Computed values

Q: What does rev-vdW-DF2 give for *CH₃CH → *CH₂CH + *H on Al₃Ti(110) (Al-terminated)?
A: The breaking C-H bond distance at the TS is 1.81 Å, the modulus of the imaginary harmonic frequency of the transition structure on a rigid slab is 317 cm-1, the q_Bader(ads) at the TS is -2.11 e and the zero-point energy correction to the forward activation energy is -0.16 eV.

Task: estimate the r2SCAN+rVV10 result for a freestanding ZrO₂ membrane with (1̄11) faces and 3 cation layers, derived from the monoclinic P21/c polymorph (in-plane lattice: relaxed, reference area: as cut, surfaces: bare) (remark: not checked against measurements; the k-mesh can miss a band edge).
Answer: electron affinity from the bulk CBM, averaged over both surfaces 3.01 eV

Q: What does r2SCAN+rVV10 with HSE06 band edges give for Ti at the Sb position in rhombohedral Sb₂Te₃ (remark: an unsure finite-size correction; spin-orbit coupling matters here, and is left out; less sure for a partly filled d or f shell; this method missed its lab check)?
A: The (0/+) charge transition level above the VBM is 0.22 eV and the (0/+) charge transition level below the CBM is 0.21 eV.

Task: estimate the ωB97M-V//ωB97X-D3(BJ) result for gaseous MoCl⁻ (septet, anion of: molybdenum monochloride) (remark: the quintet is spin-contaminated, so the true gap may differ much; a ground state's spin is unsure).
Answer: electronic energy difference E(quintet) − E(septet) 0.10 eV

Q: What does r2SCAN-D4/SMD//B3LYP-D4 give for the aqueous cleavage of the Ga-O bond of Ga(OH)2(H2O)-OSn(OH)3 (a cluster model of an oxide of In, Ga, Zn or Sn, such as IGZO or ITO) by OH⁻ (reactants plus 3 explicit H2O, etchant conc. 1 M, hydrolysis route) (remark: this method missed its lab check; the metal has fewer neighbors than in many solids, so may react far more easily than its film; the metal may hold too few waters; ωB97M-V's barriers on metals are below measured ones; forms with a further bridge, which can be much lower, were left out)?
A: The Gibbs free energy barrier at 25 °C (largest rise from the reactants or any preceding minimum) is 19.9 kJ mol⁻¹ and the common logarithm of the transition-state theory (TST) rate per bond per second in 1 molar etchant at 25 °C is 9.3.

Task: estimate the r2SCAN ΔSCF on r2SCAN+rVV10 geometries result for a surface O atom (bonded to 3 Hf; 1.7 Å below the surface's top heavy atom; one of 4 alike) of hydroxylated monoclinic HfO2(001), with 7.6 bridging OH per nm² (remark: its lab check passed, but had no case like this).
Answer: E_B(O 1s) (E_vac = 0, calibrated to one experimental line) 535.20 eV, O 1s CLS relative to the substrate component -0.10 eV, O 1s BE shift from the substrate line (initial-state part only) -0.23 eV and O 1s final-state shift vs. the substrate line 0.13 eV

Task: estimate the HSE06 (partly with r2SCAN force constants) + T-matrix and Boltzmann transport result for F at the As position in GaAs (1×10²⁰ cm⁻³ defects in the +2 charge state, F displaced from the lattice site on relaxation, without phonon–carrier scattering) (remark: the same calculation in r2SCAN missed its lab check on dopants that give free carriers).
Answer: mean phonon-defect scattering rate at 0.5 THz (mass perturbation only) 0.0065 ns⁻¹, mean phonon-defect scattering rate at 1 THz (mass perturbation only) 0.11 ns⁻¹, mean phonon-defect scattering rate at 1.5 THz (mass perturbation only) 0.64 ns⁻¹, mean phonon-defect scattering rate at 2 THz (mass perturbation only) 3.3 ns⁻¹, mean phonon-defect scattering rate at 3 THz (mass perturbation only) 18 ns⁻¹ and mean phonon-defect scattering rate at 4 THz (mass perturbation only) 5.8 ns⁻¹

Task: estimate the r2SCAN result for an O atom (bonded to 4 In; 3.59 Å from the defect) at an O vacancy holding one H (charge +1; as H on metal; the missing O was bonded to 2 In and 1 Zn; nearest metals In at 2.1 Å, In at 2.1 Å, Zn at 2.7 Å, Zn at 3.6 Å and Zn at 3.6 Å) in amorphous InGaZnO4 of low density (5.53 g/cm³) (remark: such values missed their lab check; a learned potential made the glass).
Answer: C_Q(¹⁷O) 2.22 MHz and quadrupole asymmetry parameter η 0.53

Task: estimate the RPBE on rescaled r2SCAN geometries result for interstitial H in Au (space group Fm-3m) (under 1 bar of H2, if no compound forms).
Answer: log₁₀ c_eq (dissolved H atoms per host atom, T = 100 °C) -16.2, log₁₀ c_eq (dissolved H atoms per host atom, T = 400 °C) -10.1 and log₁₀ c_eq (dissolved H atoms per host atom, T = 800 °C) -7.1

Task: estimate the PBE0-D3(BJ)//ωB97X-D3(BJ) result for the gas-phase dissociative electron attachment e⁻ + AsCl2(NHMe) → AsCl2 + NHMe⁻ (remark: not checked against measurements).
Answer: minimum energy thermochemically required for the reaction at 0 K 2.41 eV

Q: What does optB88-vdW//rev-vdW-DF2 give for hexagonal ZrP (remark: not checked against measurements)?
A: The E_f (from solid Zr and black phosphorus) is -1.5 eV/atom.

Task: estimate the transition-state theory on rev-vdW-DF2//r2SCAN+rVV10 (no better than guessing on published processes) result for the initial uptake of (cyclopentadienyl)tris(dimethylamido)hafnium after the inhibitor 3-hexyne (100 Pa; a full layer wherever it stays) on pair of bare W(110) and, as its reference, amorphous SiO₂ with 4.1 OH/nm² (under 10 Pa of precursor) (remark: this method missed its lab check on sticking probabilities; first steps on ideal surfaces, not a film's selectivity; one patch of a glass that a learned potential made; the slab has a lower form; this approach missed its lab check on selectivity; uptake on W(110) may be too low).
Answer: log10 of the W(110)/SiO₂ uptake rate ratio at 150 °C -34.4, log10 of the W(110)/SiO₂ uptake rate ratio at 250 °C -29.9 and log10 of the W(110)/SiO₂ uptake rate ratio at 350 °C -26.8

Q: What does r2SCAN give for Lu-doped wurtzite AlN with Lu on 16.7% of cation sites ((0001) film, in-plane biaxial strain -1%, a single quasi-random Al₄₀Lu₈N₄₈ configuration, best (lowest) unconstrained path found for reversing P in 48 f.u.) (remark: not checked against measurements)?
A: The polarization reversal barrier is 69.3 meV per formula unit.

Q: What does r2SCAN-D4//ωB97X-D3(BJ) give for the gas-phase dissociative electron attachment e⁻ + Rh(MeCp)(C2H4)2 → Rh(C2H4)2⁻ + MeCp (remark: not checked against measurements)?
A: The minimum energy thermochemically required for the reaction at 0 K is 2.24 eV.

Task: estimate the r2SCAN-D4//ωB97X-D3(BJ) result for the gas-phase dissociative electron attachment e⁻ + SnMe3Et → SnMe2Et⁻ + CH3 (remark: not checked against measurements).
Answer: minimum energy thermochemically required for the reaction at 0 K 1.15 eV

Q: What does r2SCAN+rVV10 give for one K atom on a free-standing graphene membrane with a F-terminated nanopore made by removing one six-membered ring, with 6 rim atoms bearing one F each (at the top of the penetration barrier)?
A: The out-of-plane distance from the centre plane of the sheet is 0.02 Å, the q_Bader(K) is 0.88 e, the site-projected moment of K (Hirshfeld scheme) is 0.00 μ_B, the total spin moment M_tot is 0 μ_B, the distance of closest approach between K and F atoms is 2.34 Å and the distance of closest approach between K and C atoms is 2.71 Å.